Calculated properties

Mg2Hg3Zn2SbTe6 (P1), long dopant–dopant distance
functional: HSE06
theoretical ε(lowest unoccupied) − ε(highest occupied): 0.000 eV

AuInBi (R-3m)
functional: PBEsol
DOS within ~0.2 eV of EF: 0.374 states/eV per atom

Cd2OSe (Cmc21), (100) surface, 7.5 Å film
functional: PBEsol
specific surface energy: 0.3 J/m^2

Y6ZnSe5(010) surface (C2/m), 18.2 Å thin film
functional: PET-MAD-S 1.6 (machine-learned potential)
specific surface energy: 0.9 J/m^2

NbSe2 (P6_3/mmc), W atom occupying a Nb lattice site (W_Nb) (site 1 of 2), doped with 6.25% tungsten
functional: GFN1-xTB (tight binding)
DOS within ~0.4 eV of EF: 0.934 states/eV per atom

CoPt2Ni3 (P-3m1)
functional: r2SCAN
cell volume per atom: 13 A^3/atom

La3RhAu (Cmcm)
functional: BEEF-vdW
remark: doubtful: it includes the strain energy of another functional's geometry
formation energy from the elements: -0.7 eV per atom

Mg2PdGa8 (Cmmm)
functional: PBEsol
unit-cell edge length a: 5.911 Å
b-axis length: 5.941 Å
cell parameter along the c axis: 11.01 Å

ilmenite-type ZnSiO3, Fe atom occupying a Zn lattice site (Fe_Zn), 1-in-8 replacement
functional: SCAN+rVV10
total magnetic moment per cell: 4 μB
maximum site-projected spin moment: 3.632 μB

NbZn2Ga (P4/mmm), neutral Ga antisite on the Nb site (Ga_Nb), calculated in a cell of 32 atoms
functional: HISS
DOS within ~0.4 eV of EF: 0.172 states/eV per atom

MgFeIr2 (P4/mmm), neutral Fe antisite on the Ir site (Fe_Ir), supercell size: 32 atoms, reference: pure elements
functional: MS-B86bl
remark: doubtful: it includes the strain energy of another functional's geometry
formation energy E_f: 0.5 eV

In3Al2AsSb4 (I-4m2), (100) surface, 6.7 Å film
functional: r2SCAN
specific surface energy: 0.5 J/m^2

Sc2Mn2Fe3CoC2 (Fmmm)
functional: HSE12
remark: doubtful: it includes the strain energy of another functional's geometry
enthalpy of mixing ΔH_mix from the P4/mmm end members ScMnCo2C and ScMnFe2C: 39.12 meV atom⁻¹

Cu2CrSe4, two-dimensional crystal
functional: r2SCAN
VBM depth below vacuum: 5.1 eV

CdNb2O6 (C2/m)
functional: PBEsol
one-third of the trace of the high-frequency dielectric tensor: 4.857
isotropically averaged refractive index n(λ → ∞): 2.204

PdPtSe2O6 (P-1)
functional: M06-SX
theoretical band-gap energy: 3.3 eV

YPt3Ni2 (P6/mmm), Fe atom occupying a Ni lattice site (Fe_Ni), 1-in-12 replacement
functional: r2SCAN
DOS within ~0.4 eV of EF: 0.790 states/eV per atom
spin polarization around the Fermi energy: -1.34 %
total magnetic moment per cell: 2.767 μB
maximum site-projected spin moment: 3.332 μB

HfPd8Al2(001) surface (Immm), 18.2 Å thin film
functional: SOGGA
DOS within ~0.2 eV of EF: 0.329 states/eV per atom

NbWMo2Se8 (Imm2), neutral vacant Se site (Va_Se) (site 1 of 4), supercell size: 24 atoms, reference: pure elements
functional: r2SCAN
remark: doubtful: it includes the strain energy of another functional's geometry
formation energy E_f: 2.5 eV

Sc2BiSbO8 (Cmmm), (010) surface, 6.9 Å film
functional: r2SCAN
conduction band minimum below the vacuum level: 6.3 eV

TiAu, (100) film, about 14 Å thick, with Cu for the outermost Au
functional: vdW-DF
theoretical band-gap energy: 0.0 eV

Rb2PbO3(110) surface (Pnma), 7.9 Å thin film
functional: PBEsol+D3
theoretical Eg (direct): 1.675 eV

VCr, (010)-oriented film, ~10 Å thick ({110} of the parent cubic lattice), outermost Cr replaced by Fe
functional: PBEsol
vacuum work function: 4.7 eV

Ga3Al2N2P3 (I-4m2), (100) surface, 3.6 Å film
functional: HSE12s
remark: doubtful: the cells may differ in a second way, such as a distortion that only some of them made, so their differences needn't come from the stated change
theoretical band-gap energy: 2.0 eV

Hf2TiSiC4(11-20) surface (P3m1), 8.5 Å thin film
functional: optB88-vdW
remark: doubtful: it includes the strain energy of another functional's geometry
specific surface energy: 1.9 J/m^2

ZrAuInSn (Pmmm), neutral vacant Au site (Va_Au), calculated in a cell of 32 atoms
functional: OFR2
DOS within ~0.4 eV of EF: 0.425 states/eV per atom

MgCdZn2O4 (I-4m2), (100) surface, 4.4 Å film
functional: r2SCAN+D3(BJ)
theoretical Eg (direct): 1.976 eV

Y2CS(11-20) surface (P6_3/mmc), 9.2 Å thin film
functional: EV93
theoretical band-gap energy: 0.3 eV

BaZn2Si2 (I4/mmm), neutral vacant Ba site (Va_Ba), calculated in a cell of 25 atoms
functional: HSE06
DOS within ~0.4 eV of EF: 0.209 states/eV per atom

Zr6CI12 (R-3), neutral interstitial H atom (H_i), calculated in a cell of 38 atoms
functional: WC
remark: doubtful: the moment doesn't fit the electron count, so bands are partly filled on this k-mesh
theoretical widest band gap in the vicinity of the Fermi level: 0.589 eV
theoretical ε(lowest unoccupied) − ε(highest occupied): 0.019 eV

CaCu2Al(11-20) surface (R3m), 10.4 Å thin film
functional: r2SCAN
specific surface energy: 1.2 J/m^2

CuMnSeTe (Cm), neutral Se-on-Te antisite, 32-atom cell
functional: PBEsol
avg. 1NN radial relaxation around the defect (+ outward, − inward): -0.167 Å
maximum displacement of a host atom from its unrelaxed position: 0.222 Å